{"compound": "monoclinic CuHgO2", "space_group": "C2/m, monoclinic", "system": "temperature: 300, grain: 50", "method": "Boltzmann equation in PET-OMat, on a structure that the potential relaxed and DFT didn't", "MLIP-BTE fraction of phonon thermal conductivity arising from intermode tunneling at 300 K [%]": 1.16, "four-phonon scattering rate normalized to the total rate for heat-carrying phonons at 300 K (BTE with MLP force constants) [%]": 12.4, "Λ50 at 300 K (phonon BTE, MLIP) [nm]": 26.0, "BTE-calculated a-axis lattice thermal conductivity κL at T = 300 K using a machine learning potential (MLP) [W/(m·K)]": 3.23, "bb component of the lattice thermal conductivity tensor at 300 K (BTE with MLIP force constants) [W/(m·K)]": 16.88, "lattice contribution to the c-axis thermal conductivity at 300 K from Boltzmann transport theory with a machine learning potential (MLP) [W/(m·K)]": 10.36}
{"compound": "orthorhombic Ba3Zn2Ga4", "space_group": "Cmmm, orthorhombic", "method": "DFT (r2SCAN)", "V/N [Å^3/atom]": 28.8}
{"compound": "orthorhombic Cs2Cu2SiTe4", "space_group": "Ibam, orthorhombic", "method": "hybrid DFT (HSE06)", "magnetization M [μB/atom]": 0.00}
{"compound": "hexagonal Hf3Se4", "space_group": "P6_3/m, hexagonal", "system": "(12-31) facet", "method": "DFT (r2SCAN)", "vacuum work function [eV]": 4.16}